Simulation summary

- RuSi2 [Fm-3m], on the lattice of CoSi2: DFT (LDA) DOS within ~0.2 eV of E$_{F}$ 0.571 states/eV per atom, mean Fermi speed 6.734 10⁵ m/s
- tetragonal Ag$_{2}$CuAl [I$\bar{4}$m2]: r2SCAN+rVV10 DOS within ~0.2 eV of E$_{F}$ 0.299 states/eV per atom, mean Fermi speed 10.87 10⁵ m/s
- tetragonal Sr$_{2}$MnFeO$_{6}$ [P4/mmm], +1.5% biaxial strain in the (001) plane: DFT-PBE (remark: doubtful) DOS within ~0.2 eV of E$_{F}$ 0.142 states/eV per atom, spin polarization around the Fermi energy 28.88 %
- orthorhombic HfTaTi$_{2}$Si$_{4}$ [Pmmm], at 12 GPa: LAK DOS within ~0.2 eV of E$_{F}$ 0.485 states/eV per atom
- orthorhombic VW$_{3}$ [Cmmm], -1% biaxial strain in the (001) plane: PBE+SOC DOS within ~0.2 eV of E$_{F}$ 0.452 states/eV per atom
- rhombohedral ordered Si$_{0.5}$Ge$_{0.3}$Sn$_{0.2}$ [R3m], +1.5% biaxial strain in the (0001) plane, other dimensions held: DFT-PBE DOS within ~0.2 eV of E$_{F}$ 0.055 states/eV per atom, total energy per atom referenced to zero strain 4.813 meV per atom, avg. in-plane stress (+ = tension) 2.182 GPa
- diamond-cubic germanium: AM05 DOS within ~0.2 eV of E$_{F}$ 0.016 states/eV per atom
- cubic SrNbO$_{3}$ [Pm$\bar{3}$m], on the lattice of SrTiO3: DFT-r2SCAN DOS within ~0.2 eV of E$_{F}$ 0.208 states/eV per atom
- fcc Ca [Fm-3m], at 4 GPa: DFT (LDA) DOS within ~0.2 eV of E$_{F}$ 1.076 states/eV per atom
- cubic K$_{2}$TeBrF$_{6}$ [Fm$\bar{3}$m]: SCAN DOS within ~0.2 eV of E$_{F}$ 0.381 states/eV per atom
- fcc elemental silver: DFT-PBEsol DOS within ~0.2 eV of E$_{F}$ 0.276 states/eV per atom, mean Fermi speed 13.87 10⁵ m/s
- cubic TiCoMoAl [F$\bar{4}$3m], on the lattice of TiWMoAl: LDA (VWN) DOS within ~0.2 eV of E$_{F}$ 1.259 states/eV per atom, spin polarization around the Fermi energy -13.86 %, maximum atom-resolved spin moment 1.402 Bohr magnetons
- trigonal GeSSe [P3m1]: DFT-PBE DOS within ~0.2 eV of E$_{F}$ 0.185 states/eV per atom
- orthorhombic ordered Hf$_{0.75}$Ti$_{0.25}$N [Cmmm], +2% biaxial strain in the (100) plane: DFT-r2SCAN DOS within ~0.2 eV of E$_{F}$ 0.358 states/eV per atom, total energy per atom referenced to zero strain 14.52 meV per atom, avg. in-plane stress (+ = tension) 10.54 GPa
- L12 TiPt$_{3}$ [Pm$\bar{3}$m], +2.4% biaxial strain in the (001) plane, other dimensions held: AM05 DOS within ~0.2 eV of E$_{F}$ 0.402 states/eV per atom, mean Fermi speed 2.599 10⁵ m/s, total energy per atom referenced to zero strain 28.55 meV per atom, avg. in-plane stress (+ = tension) 12.18 GPa
- monoclinic IrCoNi$_{2}$Si$_{4}$ [Pm], +1.5% biaxial strain in the (001) plane: DFT-PBE DOS within ~0.2 eV of E$_{F}$ 0.384 states/eV per atom, total energy per atom referenced to zero strain 5.537 meV per atom, avg. in-plane stress (+ = tension) 4.401 GPa
- cubic PdMg$_{3}$ [Pm$\bar{3}$m]: LAK DOS within ~0.2 eV of E$_{F}$ 0.303 states/eV per atom, mean Fermi speed 10.48 10⁵ m/s, isotropic shear modulus μ (Hill approximation) 28.19 GPa, VRH Young's modulus 73.52 GPa, elastic stiffness coefficient c$_{11}$ 74.38 GPa, elastic stiffness coefficient c$_{12}$ 56.47 GPa
- rhombohedral MgAl [R$\bar{3}$m], +1% uniaxial strain along [1-100]: MS2 DOS within ~0.2 eV of E$_{F}$ 0.414 states/eV per atom, mean Fermi speed 11.49 10⁵ m/s
- AgAl [P3m1]: DFT-PBE DOS within ~0.2 eV of E$_{F}$ 0.286 states/eV per atom
- trigonal NiAl$_{2}$ [P$\bar{3}$m1]: optB88-vdW DOS within ~0.2 eV of E$_{F}$ 0.410 states/eV per atom
- hexagonal TiMoN$_{2}$ [P$\bar{6}$m2]: DFT-r2SCAN DOS within ~0.2 eV of E$_{F}$ 0.483 states/eV per atom
- rhombohedral AlNbO$_{2}$ [R$\bar{3}$m]: DFT-PBEsol (remark: doubtful) DOS within ~0.2 eV of E$_{F}$ 0.450 states/eV per atom
- CaNi2P2 [I4/mmm], +3.6% uniaxial strain along [001], other dimensions held: DFT-r2SCAN DOS within ~0.2 eV of E$_{F}$ 0.452 states/eV per atom
- Zn3As2 [Pn-3m], at 6 GPa: PW91 (remark: doubtful) DOS within ~0.2 eV of E$_{F}$ 0.149 states/eV per atom
- orthorhombic ScNbSiGe [Pmc2$_{1}$]: DFT-PBE DOS within ~0.2 eV of E$_{F}$ 0.255 states/eV per atom
- Ga2NAs [P3m1]: DFT-PBE DOS within ~0.2 eV of E$_{F}$ 0.141 states/eV per atom
- MoNbTa2P4 [#156], ε_biax = +4.5% in the (0001) plane, all other strains zero: DFT-r2SCAN DOS within ~0.2 eV of E$_{F}$ 0.303 states/eV per atom, total energy per atom referenced to zero strain 74.46 meV per atom, avg. in-plane stress (+ = tension) 15.71 GPa
- tetragonal HfSi$_{4}$C$_{3}$Ge$_{2}$ [I$\bar{4}$m2]: DFT-PBEsol DOS within ~0.2 eV of E$_{F}$ 0.281 states/eV per atom
- AlPd6Au [P4/mmm], on the lattice of MgPd6Au: DFT-PBE DOS within ~0.2 eV of E$_{F}$ 0.944 states/eV per atom
- MnCoB2 [Pmn21]: DFT-PBE DOS within ~0.2 eV of E$_{F}$ 0.509 states/eV per atom, spin polarization around the Fermi energy -45.64 %, maximum atom-resolved spin moment 1.777 Bohr magnetons
- trigonal B$_{2}$NSb [P3m1]: DFT-PBE DOS within ~0.2 eV of E$_{F}$ 0.238 states/eV per atom, mean Fermi speed 4.266 10⁵ m/s
- rhombohedral Li$_{2}$IrFeO$_{4}$ [R$\bar{3}$m], at 6 GPa: DFT-PBEsol DOS within ~0.2 eV of E$_{F}$ 0.630 states/eV per atom, spin polarization around the Fermi energy -16.43 %, maximum atom-resolved spin moment 3.835 Bohr magnetons